First-principles data

Hf₃ZrCN₂ in R3m, (112̄0) slab, 4.8 Å slab by DFT-HSE06 => calculated Eg 0.0 eV
Y2Se3 in Fddd, (001) surface, 6.0 Å film by HISS => calculated minimum direct band gap 3.108 eV